Computed values

Formula	Symmetry	Theory	Minimum H–N interatomic distance [Å]	Minimum C–H interatomic distance [Å]	Minimum C–O interatomic distance [Å]	Minimum C–C interatomic distance [Å]
C12H19N3O3	P2_1	r2SCAN+rVV10	1.01	1.08	1.24	1.39